Computed values

a-InGaZnO4 surface at a coverage of 6.9 OH/nm², band of the rock of SiH2 bonded to two O (mixed with the skeletal bend at SiH2 bonded to two O; one mode per cell) at the reacting site after the step O-SiH2(NEt2)* + H2O → O-SiH2(OH)* + HNEt2 (earlier: SiH2(NEt2)2 binds at O-H and loses NEt2 as HNEt2), 1.2 nm² cell
functional: DFT (PBEsol)
remark: not checked against measurements; one small patch, and a learned potential made the glass; the product may have lower forms; rough, from few k-points
in-plane IR intensity per cell (x + y): 13 km/mol